DFT results

Crystal, Symmetry, System, measured, Functional, Remark, Result
NaAl5Ti2O12, Pbam, -, "density 3.6 g/cm³ (single crystal, X-ray density, Weissenberg X-ray diffraction)", HSE06, -, computed min. direct gap 4.61 eV; crystal density 3.66 g/cm^3; energy relative to competing phases -6 meV per atom
MnCo3B4(012) surface, Pm, -, -, r2SCAN, -, surface energy 2.04 J/m²
Hf2Zr3N4(10-3) surface, C2/m, -, -, r2SCAN, -, surface energy 1.67 J/m²
HP-Bi2O3(10-10) surface, -, -, -, r2SCAN+rVV10, -, E_vac − E_CBM (semilocal DFT) 3.61 eV; semi-local DFT ionization potential (IP) 5.65 eV
Gd7Ni8AlO16, P-1, -, -, r2SCAN, -, ΔE_f -2.30 eV/atom
ordered Hf0.5Ti1.5Sb, I4mm, -, -, r2SCAN, -, modulus of elasticity in shear 38 GPa; modulus of elasticity 102 GPa
Li2Mg3Si2, R3m, -, -, HSE06, -, computed bandgap energy 0.37 eV
Sc2Se3, Fddd, -, -, r2SCAN+rVV10, -, ΔE_f -1.98 eV/atom
Ag2In2Te3Se, C2, -, -, r2SCAN+rVV10, -, hydrogenic donor binding energy 5.9 meV; effective donor Bohr radius a_D 100.7 Å; ε_static (point-charge screening) 12.1
Sr3Ga2O6, R-3m, -, -, HSE06, -, computed bandgap energy 4.43 eV
Ti3Ge2(221) surface, P4/mbm, -, -, PBEsol, -, vacuum work function 4.27 eV
BiGa2S4, P4/nnc, -, -, r2SCAN+rVV10, -, magnetization M 0.00 Bohr magnetons per atom
Tb2RuAl4Si2, I4/mmm, -, -, "RPA on RPBE's orbitals, for r2SCAN's lowest face", -, RPA surface energy 1.15 J/m²
Sr3In4O9, R32, -, -, r2SCAN, -, crystal density 6.13 g/cm^3; energy relative to competing phases 90 meV per atom; cohesive energy (E_coh) 4.78 eV/atom
Li6WN4, P4_2/nmc, -, -, r2SCAN, -, magnetization M 0.00 Bohr magnetons per atom
MoNiP(110) surface, Pnma, NM calculation, -, r2SCAN, -, vacuum work function 4.67 eV
CuGa, Pnma, -, -, RPBE, on (100), electrochemical double layer capacitance per unit area at the RPBE level 16.5 μF/cm²; zero-charge potential calculated with the RPBE functional -0.55 V
CaPd4Au8, I4/mmm, -, -, r2SCAN, -, magnetization M 0.00 Bohr magnetons per atom
Sm3SbO3, C2/m, -, -, HSE06, 4f levels left out, computed min. direct gap 1.46 eV
CaTaO2N, Pmc2_1, -, -, "the study of doping limits (r2SCAN+rVV10, against HSE06's band edges)", -, n-type Fermi-level pinning position below the conduction band edge 0.73 eV; p-type doping limit above the VBM 1.83 eV
Sb2AsS2, C2/m, -, -, evGW0 from r2SCAN, -, smallest direct gap from eigenvalue self-consistent GW0 0.91 eV
SrZn2Sb2, P-3m1, -, -, r2SCAN, -, ΔE_f -0.61 eV/atom
TmCrO3, Pnma, neutral O vacancy, -, r2SCAN+U, 4f moments left out, net magnetic moment of the vacancy supercell relative to the pristine supercell 0.00 μB
Ti7MoN8(100) surface, Fm-3m, slab: large, -, RPBE, -, F adsorption energy (RPBE) -1.341 eV
SrMg5(30-31) surface, P6/mmm, -, -, r2SCAN, -, surface energy 0.73 J/m²
Y3Ag2Zn9, Immm, -, -, r2SCAN+rVV10, -, crystal density 7.18 g/cm^3; energy relative to competing phases 7 meV per atom; cohesive energy (E_coh) 2.82 eV/atom; N(E_F) 0.42 per eV per atom
NbCu, P4/nmm, -, -, r2SCAN+rVV10, -, magnetization M 0.00 Bohr magnetons per atom
Cu2MgGeTe4(001) surface, I-42m, -, -, r2SCAN+rVV10, -, ionization potential (IP) 4.91 eV
LaCuGe2, Cmcm, -, -, r2SCAN, -, ΔE_f -0.68 eV/atom
ordered CuGaTe0.5S1.5(101) surface, C2, -, -, r2SCAN, -, r2SCAN-calculated energy of nondissociative adsorption of CH4 -0.10 eV
ilmenite-type AgBiO3, -, -, -, r2SCAN, -, ΔE_f -0.66 eV/atom
Ca3Pd4As4(013) surface, Immm, -, -, r2SCAN, -, surface energy 0.86 J/m²